Simulation summary

Compound, Symmetry, Case, Theory, Remark, Result
amorphous In-Ga oxide (In:Ga = 3:1), -, "O atom (bonded to 4 In; 3.71 Å from the defect) at an O vacancy with one H 2.3 Å away (charge -1; as H on metal; the missing O was bonded to 3 In; the metals nearest to the vacant site are In at 1.3 Å, In at 2.0 Å, In at 2.5 Å, In at 3.7 Å and In at 3.8 Å)", r2SCAN, "such values missed their lab check; a learned potential made the glass; the structure isn't a minimum in HSE06; it may ionize in a larger cell; metals trap two of the electrons, and in HSE06 such forms are almost never as stable as charge +1", ¹⁷O C_Q 3.23 MHz; asymmetry parameter of the nuclear quadrupole interaction 0.70
clean InP(110), -, "etch step *InF + HF(g) → *InF-F + H (on 1 P), where F is shared with In (HF splitting its H-F bond; once the site has reacted with 1 HF), surface unit cell of 1.47 nm²", RPBE//r2SCAN+rVV10, not checked against measurements, adsorption energy of the unreacted molecule (negative = exothermic) -0.68 eV; ΔE_rxn (separated reactants → product) -0.30 eV
an isolated pair of neutral Hf and Hg atoms, -, "lowest electronic state found, spin-unrestricted", scalar-relativistic Hartree-Fock, unlike r2SCAN's, twice the total spin projection (2S_z) at 0.7 Å 4; twice the total spin projection (2S_z) at 0.8 Å 4; twice the total spin projection (2S_z) at 2.2 Å 4; twice the total spin projection (2S_z) at 2.4 Å 4
monoclinic HfO2, P21/c, "S on O's site next to Ta on Hf's site, charge 0, spin 1/2, on the O site with 3 Hf at a mean 2.08 Å, about C1 symmetry, nucleus: Hf with 6 O at 2.04 to 2.34 Å and 1 S at 2.38 Å, 4.43 Å from the atom with the most spin", HSE06, -, ∫(ρ↑ − ρ↓) dV over the atom's Voronoi cell 0.010 electrons; spin-up minus spin-down s occupation in the atom's PAW sphere 0.001 electrons; p-projected spin magnetization within the atom's PAW sphere 0.001 electrons; d-orbital spin population in the atom's PAW sphere 0.007 electrons